According to r2SCAN meta-GGA, an O atom (bonded to 2 In and 2 Zn; 3.39 Å from the defect) at interstitial H (charge +1; as a hydroxyl; nearest metals In at 2.5 Å, Zn at 2.5 Å, Zn at 2.7 Å, Zn at 2.7 Å and In at 2.7 Å) in InGaZnO4 (amorphous, quench rate = 270 K/ps) (remark: not checked against measurements; a learned potential made the glass; without the cell's charged background, about 0.2 eV higher per unit of positive charge; with the core hole its sign may differ) has an initial-state ΔBE(O 1s) vs. the O mean in the defect-free film of 0.18 eV and an initial-state O 1s core-level binding energy shift relative to the same atom in the defect-free structure of 0.17 eV. At the r2SCAN meta-GGA level, an O atom (bonded to 1 In and 3 Zn; 3.60 Å from the defect) at interstitial H (charge +1; as a hydroxyl; nearest metals Zn at 2.4 Å, In at 2.8 Å, Zn at 2.8 Å, Zn at 2.8 Å and In at 2.9 Å) in non-crystalline In-Zn oxide of metal composition In:Zn = 1:5 (remark: not checked against measurements; a learned potential made the glass; includes a lasting rearrangement of the glass; without the cell's charged background, about 0.2 eV higher per unit of positive charge; with the core hole its sign may differ) shows an initial-state ΔBE(O 1s) vs. the O mean in the defect-free film of -0.04 eV and an initial-state O 1s core-level binding energy shift relative to the same atom in the defect-free structure of -0.12 eV.